Compound  Symmetry  Case  Method  Result
4H-silicon carbide  -  substitutional molybdenum impurity at the silicon site (MoSi), 4H polytype, charge -1, spin 3/2, on the quasi-cubic site of Si, about Cs symmetry, nucleus: Si with 4 C at 1.85 to 1.92 Å, 3.12 Å from the atom with the most spin  HSE06  integrated spin magnetization in the atom's Voronoi volume 0.055 electrons; site-projected net spin of s character (PAW sphere) 0.005 electrons; Np↑ − Np↓ in the atom's PAW sphere 0.009 electrons; integrated d spin density inside the atomic PAW sphere 0.008 electrons
monoclinic hafnium oxide  P21/c, monoclinic  substitutional vanadium impurity at the hafnium site, charge -1, spin 1, about C1 symmetry, nucleus: V with 7 O at 2.02 to 2.30 Å, part of the defect and with the most spin  r²SCAN on HSE06 geometries  integrated spin magnetization in the atom's Voronoi volume 1.874 electrons